Formula & System & Theory & Remark & log10 k (Eyring, per bond, k in s⁻¹, 80 °C, 1 M etchant) & log10 k (Eyring, per bond, k in s⁻¹, 160 °C, 1 M etchant) \\
\hline
H$_{3}$PO$_{4}$ attack on SiF$_{3}$-CH$_{2}$SiH$_{3}$ (a cluster representing SiC or SiCO) in water leading to Si–C cleavage & 3 additional explicit water molecules, 1 M etchant, associative mechanism & r²SCAN-D4/SMD//B3LYP-D4 & this method missed its lab check; the change with temperature is unreliable & -8.7 & -6.7 \\